Compound & Symmetry & Case & Theory & Quadrupole coupling eQVzz/h of ⁶⁹Ga [MHz] & Field-gradient asymmetry η & Net spin on the atom (in its Voronoi cell) [electrons] & Net s spin on the atom (in its PAW sphere) [electrons] & Net p spin on the atom (in its PAW sphere) [electrons] & Net d spin on the atom (in its PAW sphere) [electrons] \\
\hline
wurtzite GaN & P63mc & vacancy of Ga, charge -1, spin 1, about Cs symmetry, nucleus: Ga with 4 N at 1.86 to 1.97 Å, 3.87 Å from the atom with the most spin & HSE06 & -27.4 & 0.01 & -0.002 & -0.001 & -0.002 & 0.001 \\